Simulation summary

We ran PET-OMat-S+D3(BJ) (machine-learned potential) on zinc-blende AlSb (-1% isotropic strain within the (111) plane) and found that its energy relative to the unstrained cell is 2.087 meV/atom and its mean in-plane stress, positive in tension is -1.177 GPa. We ran SevenNet-l3i5 (machine-learned potential) on YNiAuZn [R3m, #160] (+1.5% isotropic strain within the (0001) plane) and found that its energy relative to the unstrained cell is 3.435 meV/atom and its mean in-plane stress, positive in tension is 1.941 GPa. When YPd4Ag [F-43m] is calculated with DFT-PBEsol, the phonon-limited resistivity at 300 K is 24 μΩ cm. We ran hybrid DFT (HSE06) on Rb3Ag2AuCl6 [C2/m, #12] (remark: doubtful) and found that its hole mass (harmonic mean over directions) is 3.516 m_e. We ran DFT-PBEsol on SrAu2O2 [I41/amd, #141] (remark: without LO-TO splitting) and found that its top optical phonon is 560 cm-1. We ran MS0 on LaPtGe2Si [I4mm] and found that its density of states within about 0.2 eV of the Fermi level is 0.256 states/eV per atom. When wurtzite-derived Mg2SbN3 is calculated with PET-MAD-S 1.6 (machine-learned potential), the energy of formation is -0.5 eV/atom. We ran r2SCAN+rVV10 on Sr2Al7GaS14 [P1, #1] and found that its energy of mixing from SrGa4S7 and SrAl4S7 in the C2/c structure is -0.114 meV/atom.